Task: estimate the HSE result for tetragonal Ni5V4 (I4/mmm).
Answer: density of states within about 0.4 eV of the Fermi energy 0.733 states/eV per atom